First-principles data

- orthorhombic Sc2MnAlBi [Pmc21, #26]: r2SCAN+rVV10 volume 21.1 Å³ per atom
- tetragonal SrCr3Si [P4/nmm, #129]: r²SCAN volume 19.3 Å³ per atom